Simulation summary

PdFePtNi (#47) / PBE / density ρ 12.66 g/cm^3 / mean NN distance 2.656 Å / lattice constant a 3.664 Å / unit-cell edge length b 3.847 Å / cell length c 3.871 Å / average of the 12 shortest interatomic distances from the Pd site 2.683 Å
ordered FeSe0.5Te0.5 (#187) / PBE / magnetization M 1.11 μB/atom
Mg2PBr (#160) / HSE06@PBE / calculated lowest direct band-gap energy E_dir 1.236 eV
MoCu3 (#187) / PBE / mean atomic volume 13.1 Å³ per atom